First-principles data

Q: What does PBE+SOC give for Pt$_5$Lu in P6/mmm?
A: The density of states within about 0.2 eV of the Fermi level is 0.712 states/eV per atom.

Task: estimate the r2SCAN meta-GGA result for Ti$_2$Pb$_2$P$_3$Cl$_3$ in P$\bar{6}$m2 (at 1 GPa).
Answer: density of states within about 0.2 eV of the Fermi level 0.309 states/eV per atom

When PbS (Fm-3m) is measured, the band gap is 0.41 eV (bulk).
Q: What does HSE06@PBE give for lead(II) sulfide in Cmcm?
A: The calculated band gap is 1.7 eV.

Task: estimate the PET-MAD-S 1.6 (machine-learned potential) result for ScPb2VO6 in Amm2 (remark: without LO-TO splitting).
Answer: highest zone-center phonon frequency 825 cm⁻¹

Task: estimate the SevenNet-0+D3(BJ) (machine-learned potential) result for Sb2TeSe in P3m1.
Answer: formation energy -0.2 eV per atom

Task: estimate the DFT (PBE) result for Sn$_2$PbSrO$_6$ in I4mm (remark: doubtful).
Answer: hole mass (harmonic mean over directions) 1.284 m_e

Task: estimate the SevenNet-l3i5 (machine-learned potential) result for RuPtCu2Al8 in C2 (-0.5% biaxial strain in the (001) plane).
Answer: volume 15 Å³ per atom

Task: estimate the SevenNet-l3i5 (machine-learned potential) result for Nb$_2$ZrHfO$_8$ in P$\bar{4}$m2 (remark: without LO-TO splitting).
Answer: highest zone-center phonon frequency 595 cm⁻¹

As measured, unstrained KTaO3 (perovskite, Pm-3m) has an electron mass of 0.8 m_e (density-of-states, Seebeck coefficient).
Task: estimate the revPBE result for KTaO3 in Pm-3m (+1.6% biaxial strain in the (111) plane) (remark: doubtful: the result may have an error that comes from the set-up or the analysis).
Answer: mean electron effective mass 0.41 electron masses

Q: What does r2SCAN meta-GGA give for GaIn5As6 in Pmm2?
A: The volume is 27 Å³ per atom.

Q: What does r2SCAN meta-GGA give for BaMnAsBi in I4/mmm?
A: The net magnetic moment is 0.0 μB per atom.

Q: What does DFT-LDA give for Pd$_5$Ba in P6/mmm (under +2.25% shear between [11$\bar{2}$0] and [1$\bar{1}$00])?
A: The density of states within about 0.2 eV of the Fermi level is 0.892 states/eV per atom, the energy relative to the unstrained cell is 1.154 meV/atom and the shear stress is 0.920 GPa.